Calculated properties

Compound; Space group; System; Theory; Remark; Result
TiAg₃Zn₁₂; No. 123; neutral zinc vacancy defect (site 1 of 5), supercell size: 32 atoms; r²SCAN; -; density of states within about 0.4 eV of the Fermi level 0.326 states/eV per atom
TaVCrC₂; No. 160; -; PET-OMat-S (machine-learned potential); -; "elastic constant C44 80.86 GPa; Poisson's ratio (Hill average) 0.301; longitudinal speed of sound in a polycrystal 6.459 km/s; transverse speed of sound in a polycrystal 3.448 km/s; elastic Debye temperature 518.8 K"
LaNbPO; No. 129; -; r²SCAN; -; volume 19.0 Å³ per atom
2H-tungsten diselenide; -; rhodium substitutional on tungsten, on 1 of 8 sublattice sites; PET-OMat-S+D3(BJ) (machine-learned potential); -; substitution energy 1.89 eV
α′-Ag3In; Pm-3m; Bi substituting for In, 1 in 8; DFT-LDA; doubtful; density of states within about 0.4 eV of the Fermi level 0.330 states/eV per atom
Ru₉Ir₅; No. 156; -; PET-OMat-S (machine-learned potential); -; "shear modulus (Hill average) 156.0 GPa; Young's modulus (Hill average) 400.6 GPa; elastic constant C11 547.5 GPa; elastic constant C12 182.7 GPa; elastic constant C13 182.6 GPa; elastic constant C33 595.9 GPa"
MgRuNi2C; P4/mmm; -; r²SCAN+rVV10; doubtful: the average over energy may be far from the value at the Fermi level itself, and can even change the other way; density of states within about 0.4 eV of the Fermi level 0.431 states/eV per atom
Zr4MoGe3; I4/mcm; -; r²SCAN; -; energy of formation -0.76 eV per atom
yttrium hexaboride; No. 221; antimony substitutional on yttrium, on 1 of 8 sublattice sites; optB86b-vdW; -; density of states within about 0.4 eV of the Fermi level 0.197 states/eV per atom
Ru₅NiIr₅Co; No. 44; -; GGA-PBEsol; -; net moment 0.06 μB per atom
YPtSn; No. 189; (101̄0) surface plane, 12.9 Å thick; r²SCAN; -; surface energy 1.37 J/m²
KTO; No. 65; neutral oxygen vacancy defect (site 3 of 3), relative to the pure elements, supercell of 30 atoms; r²SCAN+D3(BJ); -; defect formation energy 6.76 eV